Computed values

RbLiO (space group Cmce), (100) surface
functional: band alignment in G0W0 (on r²SCAN's bands)
ionisation energy by G0W0 at the most stable face: 3.18 eV
electron affinity by G0W0: -1.88 eV

Ga3BN4 (space group Cm), (010) surface
functional: band alignment in G0W0 (on r²SCAN's bands)
remark: the crystal distorts in a learned potential
ionisation energy by G0W0 at the most stable face: 6.56 eV
electron affinity by G0W0: 2.57 eV